We ran r2SCAN+rVV10 on NaOH·H2O (space group Pbca, no. 61) and found that its E_exfol is 17.7 meV/Å².
We ran r2SCAN+D4 on hydrogen silsesquioxane (space group Ccc2, no. 37) and found that its E_exfol is 10.5 meV/Å² and its exfoliation energy excluding the vdW contribution is 2.6 meV/Å².
We ran r2SCAN+rVV10 on Cu3 I1 Se48 Ti24 Zn1 (space group Pm, no. 6) and found that its E_exfol is 23.0 meV/Å².
When Co2 O6 Ru1 (space group R-3, no. 148) is calculated with r2SCAN+rVV10, the E_exfol is 24.6 meV/Å².